Calculated properties

Within HSE06 fit to orders, Cs<sub>2</sub>NiO<sub>2</sub> in No. 139 (transition: Néel) is found to have a mean-field Néel temperature T_N from HSE06 energy mapping of 6 K, a paramagnetic Curie temperature θ<sub>p</sub> by energy-mapping analysis with HSE06 of -13 K, a spin-wave bandwidth (HSE06, total-energy mapping) of 3 meV and a HSE06 magnon velocity v<sub>m</sub> by the energy-mapping method of 1.7 km s⁻¹.